First-principles data

rev-vdW-DF2 on r2SCAN+rVV10 geometries gives one CO molecule in amorphous SiO2 of low density (at one cell's lowest site, centred 3.31 Å from the nearest atom of the undisturbed glass, closest contact C to O 3.21 Å) (remark: not checked against measurements; the glass is a bond-switching model) a solution energy E_sol (gas-phase reference, negative = bound) of -0.30 eV.